DFT results

Task: estimate the r²SCAN+rVV10 result for a neutral In vacancy in InTi4Se8 (space group R-3m).
Answer: vacancy-induced change in total magnetic moment 0.00 μB

Task: estimate the r2SCAN meta-GGA result for Ni28Si42O (space group P1) (no spin).
Answer: calculated density 5.20 g cm⁻³, cohesive energy 5.03 eV per atom and DOS at EF 0.257 per eV per atom

Task: estimate the an optimally tuned hybrid (PBE-based) result for Ca3BN3 (space group P4/mmm).
Answer: min. direct gap minus Eg (optimally tuned hybrid DFT) 0.01 eV, tuned percentage of short-range HF exchange 18.6 % and spread of the WF selected for tuning 1.90 Å²

Q: What does r2SCAN meta-GGA give for Hf2Ni3Si (space group P63/mmc) (remark: −4.42 eV and −4.19 eV on other faces)?
A: The HCOO adsorption energy using the regularized-restored SCAN (r²SCAN) functional is -3.76 eV.

Task: estimate the r2SCAN meta-GGA result for rock-salt manganese mononitride.
Answer: calculated Eg 0.0 eV

Task: estimate the HSE06 hybrid DFT result for AlBiTeCl4 (space group I-4).
Answer: calculated minimum direct energy gap 2.87 eV

Task: estimate the r2SCAN meta-GGA result for a (101) slab of Ta8Rh7GaSr16O48 (space group I4/m).
Answer: γ_surf 1.7 J m⁻²

Task: estimate the r2SCAN meta-GGA result for Ag3Pd2Li (space group P4/mmm).
Answer: mean atomic volume 15 A^3/atom

Task: estimate the r2SCAN meta-GGA result for a (10-11) slab of anti-NiAs-type niobium nitride.
Answer: WF 3.7 eV
As measured, NbN (phase not stated) has a work function of 3.92 eV.

Task: estimate the HSE06 with spin-orbit coupling where it matters, averaged at 300 K, over all directions result for CdCu2GeTe2S2 (space group C2).
Answer: average hole effective mass (HSE06) 0.44 m0

Task: estimate the r2SCAN meta-GGA result for AlCo2Y2 (space group Immm).
Answer: calculated density 5.60 g cm⁻³, energy above the convex hull of competing phases 8 meV atom⁻¹, cohesive energy 4.53 eV per atom and DOS at EF 0.42 per eV per atom

Q: What does r2SCAN meta-GGA give for Sr3Te2O9 (space group P63/mmc)?
A: The mean atomic volume is 14 A^3/atom.